At the LDA level, gamma-magnesium dihydride (remark: doubtful: it includes the strain energy of another functional's geometry) shows an energy relative to the rutile structure of -2.22 meV/atom.